Computed values

| compound | symmetry | theory | remark | formation energy referenced to the Immm phases of PbSn2Te3 and PbSn2Se3 [meV atom⁻¹] |
|---|---|---|---|---|
| Sn2PbTe2Se | C2, #5 | MS-PBEl | doubtful: it includes the strain energy of another functional's geometry | 11.05 |